Calculated properties

1. hydroxylated monoclinic ZrO₂(-111) (4.5 bridging OH per nm²) with adsorbed SO₂, molecularly adsorbed at 0.75 per nm²: rev-vdW-DF2//r2SCAN+rVV10 (remark: not checked against measurements; a bond of the surface opens) adsorption energy E_ads (negative = exothermic) -1.44 eV
2. Si(100)-(2×1) with one Cl on each dimer atom and adsorbed N₂O, molecularly adsorbed at 0.85 per nm²: r2SCAN+rVV10 (remark: not checked against measurements; at best metastable, as a reacted form is lower in r2SCAN+rVV10) adsorption energy E_ads (negative = exothermic) -0.15 eV
3. TiI₄ adsorbate on a clean TiN(100) substrate, molecularly adsorbed at 0.86 per nm²: vdW-DF2 (remark: the same calculation in r2SCAN+rVV10 missed its lab check) adsorption energy E_ads (negative = exothermic) -2.98 eV
4. benzaldehyde adsorbed on α-cristobalite SiO2(101) with 2.4 OSiMe3 and 2.4 OH per nm², molecularly adsorbed at 0.61 per nm²: r2SCAN+rVV10 (remark: not checked against measurements; distant slab atoms move, so it may depend on the cell's size; one of several forms of this termination; at best metastable, as a reacted form is lower in r2SCAN+rVV10) adsorption energy E_ads (negative = exothermic) -0.80 eV
5. AlH3(N(CH3)3) adsorbed on Ru(0001) precovered with 13.8 Al per nm², 1.02 nm² cell: optB88-vdW//rev-vdW-DF2 (remark: the same calculation in rev-vdW-DF2 missed its lab check on clean surfaces; an adsorbed state may be short-lived) E_ads (negative if bound) -0.89 eV
6. cyclo[CH2CH2CH2CHCH] adsorbed on Mo(111): RPBE//rev-vdW-DF2 (remark: the same calculation in rev-vdW-DF2 missed its lab check) E_ads (negative if bound) -0.47 eV, formation energy referenced to gas-phase CH₄ and H₂ 4.90 eV
7. PtF4 adsorbed on Si-terminated PtSi(011) (axes b < a < c): RPBE//rev-vdW-DF2 (remark: the same calculation in rev-vdW-DF2 missed its lab check) E_ads (negative if bound) -4.48 eV, ΔEf (vs. Pt(s), HF(g), H₂(g)) 0.93 eV
8. AlCl/Rh(111): rev-vdW-DF2 (remark: this method missed its lab check) E_ads (negative if bound) -3.33 eV, ΔEf (vs. Al(s), HCl(g), H₂(g)) -2.95 eV
9. CH₂NH/Co(0001): r2SCAN+rVV10//rev-vdW-DF2 (remark: the same calculation in rev-vdW-DF2 missed its lab check) E_ads (negative if bound) -1.70 eV, reaction energy to form it from the gases CH₄, NH₃ and H₂ 0.98 eV
10. SiH₃ adsorbate on a fluorinated m-HfO₂(-111) slab, 18.3 F atoms/nm², molecularly adsorbed at 0.76 per nm²: RPBE-D3//r2SCAN+rVV10 (remark: not checked against measurements; the surface is metastable, as it has a lower form; a bond of the surface opens) adsorption energy E_ads (negative = exothermic) -0.91 eV
11. atomic Br adsorbed on amorphous Al2O3 with 7.2 OH per nm², coverage 0.90 per nm²: r2SCAN+rVV10 in VASP (remark: not checked against measurements; one small patch, and a learned potential made the glass; the surface is metastable, as it has a lower form) adsorption energy E_ads (negative = exothermic) -1.06 eV, Ead referenced to 0.5 Br₂ 0.09 eV
12. Sn(NMe2)4 adsorbed on bare AlN(10-10), molecularly adsorbed at 0.59 per nm²: r2SCAN+rVV10 (remark: not checked against measurements; at best metastable, as a reacted form is lower in r2SCAN+rVV10) adsorption energy E_ads (negative = exothermic) -5.32 eV
13. HfCp(NMe2)3 adsorbed on β-Si3N4(0001) with 6.0 F and 6.0 NH per nm², molecularly adsorbed at 0.67 per nm²: ωB97M-V//r2SCAN+rVV10 (remark: not checked against measurements) adsorption energy E_ads (negative = exothermic) -0.78 eV
14. Si2H6 adsorbed on bare anatase TiO2(101), coverage 0.86 per nm², intact: ωB97M-V//r2SCAN+rVV10 (remark: not checked against measurements; at best metastable, as a reacted form is lower in r2SCAN+rVV10) adsorption energy E_ads (negative = exothermic) -0.62 eV
15. ZrF₄ on unpassivated, bare Cu(111), molecularly adsorbed at 1.14 per nm²: rev-vdW-DF2 (remark: the same calculation in r2SCAN+rVV10 missed its lab check) adsorption energy E_ads (negative = exothermic) -0.33 eV
16. Ti(OiPr)4 adsorbed on Ge(100)-(2×1), with one H on each dimer atom, molecularly adsorbed at 0.39 per nm²: HSE06-D3//r2SCAN+rVV10 (remark: not checked against measurements) adsorption energy E_ads (negative = exothermic) -0.93 eV
17. CH₃OH adsorbate on the aluminum-terminated (001) face of θ-CuAl₂: optB88-vdW//rev-vdW-DF2 (remark: the same calculation in rev-vdW-DF2 missed its lab check) E_ads (negative if bound) -0.83 eV, reaction energy to form it from the gases CH₄, H₂O and H₂ 0.32 eV
18. SiH₃CH₃/W(110): RPBE//rev-vdW-DF2 (remark: the same calculation in rev-vdW-DF2 missed its lab check) E_ads (negative if bound) -2.15 eV, reaction energy to form it from the gases CH₄, SiH₄ and H₂ -1.83 eV